Computed values

| crystal | space group | case | method | remark | result |
|---|---|---|---|---|---|
| orthorhombic FeCo | Cmm2, No. 35 | +1.5% biaxial strain in the (010) plane | MACE-MPA-0 (machine-learned potential) | - | strain-induced change in total energy 6.174 meV per atom; direction-averaged in-plane stress σ$_{ip}$ (positive for tension) 5.495 GPa |
| alpha-VAg$_3$O$_4$ | - | -0.75% biaxial strain in the (001) plane | PET-OMAD-S+D3(BJ) (machine-learned potential) | - | strain-induced change in total energy 0.325 meV per atom; direction-averaged in-plane stress σ$_{ip}$ (positive for tension) -0.528 GPa |
| hexagonal TaCsS$_3$ | P6$_3$mc, No. 186 | +1% biaxial strain in the (0001) plane | r²SCAN | - | strain-induced change in total energy 0.524 meV per atom; direction-averaged in-plane stress σ$_{ip}$ (positive for tension) 0.378 GPa |
| K2NiF4-type SnSr$_2$O$_4$ | I4/mmm, No. 139 | +1.5% biaxial strain in the (001) plane | rigid-ion Morse (force field) | - | strain-induced change in total energy 4.574 meV per atom; direction-averaged in-plane stress σ$_{ip}$ (positive for tension) 3.141 GPa |
| orthorhombic SiO$_2$ | P2$_1$2$_1$2$_1$, No. 19 | -0.75% biaxial strain in the (100) plane | GGA-PBE | - | strain-induced change in total energy 0.407 meV per atom; direction-averaged in-plane stress σ$_{ip}$ (positive for tension) -0.435 GPa |
| Ti2SiTe6 | C2/m | -2% biaxial strain in the (001) plane | rev-vdW-DF2 | doubtful | strain-induced change in total energy 7.384 meV per atom |
| monoclinic PtSnS$_4$ | P2/m, No. 10 | -1% biaxial strain in the (100) plane | PBE+D3(BJ) | - | strain-induced change in total energy 2.253 meV per atom; direction-averaged in-plane stress σ$_{ip}$ (positive for tension) -1.792 GPa |
| monoclinic ordered Sn$_{0.5}$Ge$_{0.5}$Se$_{0.75}$Te$_{0.25}$ | Pm, No. 6 | +1.5% biaxial strain in the (001) plane, other dimensions held | rev-vdW-DF2 | - | strain-induced change in total energy 2.539 meV per atom; direction-averaged in-plane stress σ$_{ip}$ (positive for tension) 1.098 GPa |
| orthorhombic InRu$_6$La$_2$Si$_3$ | Pmm2, No. 25 | +3% uniaxial strain along [001] | GGA-PBEsol | doubtful | strain-induced change in total energy 3.665 meV per atom |
| L10 FeNi | - | -0.5% uniaxial strain along [100] | MACE-MPA-0 (machine-learned potential) | - | strain-induced change in total energy 0.231 meV per atom; uniaxial tensile stress (negative in compression) -1.310 GPa |
| beta-Ge$_3$N$_4$ | P6$_3$/m, No. 176 | -1.2% biaxial strain in the (0001) plane | SevenNet-0 (machine-learned potential) | - | strain-induced change in total energy 3.885 meV per atom; direction-averaged in-plane stress σ$_{ip}$ (positive for tension) -4.138 GPa |
| NiCu3 | R-3m | -1% biaxial strain in the (0001) plane | MEAM (force field) | - | strain-induced change in total energy 2.362 meV per atom; direction-averaged in-plane stress σ$_{ip}$ (positive for tension) -3.380 GPa |
| MnFeCo2Ni4 | Pmm2 | +3% shear strain between [010] and [001] | MEAM (force field) | - | strain-induced change in total energy 2.886 meV per atom; shear stress σ$_s$ 2.738 GPa |
| ordered W$_{0.5}$Mo$_{0.5}$Se$_2$ | - | sheet, +0.8% biaxial strain in its plane | Stillinger-Weber (force field) | - | strain-induced change in total energy 1.781 meV per atom; avg. in-plane σ$_{2D}$ (tension > 0) 1.119 N/m |
| Nb6AsP5 | C2 | +3% uniaxial strain along [100], other dimensions held | GGA-PBE | - | strain-induced change in total energy 16.98 meV per atom; uniaxial tensile stress (negative in compression) 10.93 GPa |
| TiSi2O6 | C222 | +2% biaxial strain in the (001) plane | GGA-PBE | - | strain-induced change in total energy 4.150 meV per atom; direction-averaged in-plane stress σ$_{ip}$ (positive for tension) 2.206 GPa |
| monoclinic Al$_2$GaAs$_2$P | Cm, No. 8 | +3.6% uniaxial strain along [100] | PET-OMAD-S (machine-learned potential) | - | strain-induced change in total energy 10.24 meV per atom; uniaxial tensile stress (negative in compression) 4.147 GPa |
| trigonal ordered Si$_{0.5}$Ge$_{0.5}$ | P3m1, No. 156 | +0.8% biaxial strain in the (0001) plane | GGA-PBE | - | strain-induced change in total energy 1.599 meV per atom; direction-averaged in-plane stress σ$_{ip}$ (positive for tension) 1.453 GPa |
| trigonal ordered Cd$_{0.5}$Zn$_{0.5}$Te | P3m1, No. 156 | -1% biaxial strain in the (0001) plane | bond-order (force field) | - | strain-induced change in total energy 1.039 meV per atom; direction-averaged in-plane stress σ$_{ip}$ (positive for tension) -0.646 GPa |
| rhombohedral AlInZn$_3$O$_6$ | R3m, No. 160 | -2.4% uniaxial strain along [1-100] | r²SCAN | - | strain-induced change in total energy 3.328 meV per atom; uniaxial tensile stress (negative in compression) -3.698 GPa |
| Cu2As2O7 | C2 | +2% biaxial strain in the (100) plane | SevenNet-l3i5 (machine-learned potential) | not the ground state | strain-induced change in total energy 3.564 meV per atom; direction-averaged in-plane stress σ$_{ip}$ (positive for tension) 2.124 GPa |
| tetragonal ordered Hf$_{0.5}$Zr$_{0.5}$O$_2$ | P-4m2, No. 115 | -0.8% uniaxial strain along [110] | GGA-PBE | - | strain-induced change in total energy 1.019 meV per atom; uniaxial tensile stress (negative in compression) -3.281 GPa |
| FeB-type TiSi | Pnma, No. 62 | +1.2% biaxial strain in the (001) plane | PET-OMat-S (machine-learned potential) | - | strain-induced change in total energy 4.046 meV per atom; direction-averaged in-plane stress σ$_{ip}$ (positive for tension) 3.541 GPa |
| Ga3AlPAs3 | R3m | -1% biaxial strain in the (0001) plane | GFN1-xTB (tight binding) | - | strain-induced change in total energy 1.879 meV per atom; direction-averaged in-plane stress σ$_{ip}$ (positive for tension) -1.340 GPa |
| rhombohedral Al$_3$Sc$_3$YN$_7$ | R3m, No. 160 | +3.6% biaxial strain in the (0001) plane, other dimensions held | GGA-PBEsol | - | strain-induced change in total energy 41.92 meV per atom; direction-averaged in-plane stress σ$_{ip}$ (positive for tension) 16.88 GPa |
| tetragonal ordered Ag$_3$CrO$_4$Br$_{0.5}$Cl$_{0.5}$ | P4mm, No. 99 | -3% uniaxial strain along [100], other dimensions held | LDA | - | strain-induced change in total energy 5.954 meV per atom; uniaxial tensile stress (negative in compression) -4.112 GPa |
| orthorhombic AlGaInSb$_3$ | Imm2, No. 44 | +1% uniaxial strain along [001], other dimensions held | PBE+D3 | - | strain-induced change in total energy 0.659 meV per atom; uniaxial tensile stress (negative in compression) 0.655 GPa |
| trigonal TiSiC$_2$ | P3m1, No. 156 | +2% biaxial strain in the (0001) plane, other dimensions held | r²SCAN | - | strain-induced change in total energy 12.15 meV per atom; direction-averaged in-plane stress σ$_{ip}$ (positive for tension) 8.743 GPa |
| 3C-SiC | F-43m, No. 216 | +2.25% biaxial strain in the (110) plane | PET-OMAD-S (machine-learned potential) | - | strain-induced change in total energy 16.66 meV per atom; direction-averaged in-plane stress σ$_{ip}$ (positive for tension) 11.11 GPa |
| rhombohedral ZnGeN$_2$ | R-3m, No. 166 | +1.5% biaxial strain in the (10-10) plane, other dimensions held | GGA-PBEsol | - | strain-induced change in total energy 6.598 meV per atom; direction-averaged in-plane stress σ$_{ip}$ (positive for tension) 7.267 GPa |
| orthorhombic ordered Mg$_{0.4}$Cd$_{0.2}$Zn$_{0.4}$Te | Imm2, No. 44 | +1.5% biaxial strain in the (010) plane, other dimensions held | GGA-PBEsol | - | strain-induced change in total energy 4.155 meV per atom; direction-averaged in-plane stress σ$_{ip}$ (positive for tension) 1.378 GPa |
| tetragonal PbTiO3 | P4mm | +1.6% uniaxial strain along [001], other dimensions held | PW91 | - | strain-induced change in total energy 0.442 meV per atom; uniaxial tensile stress (negative in compression) 0.732 GPa |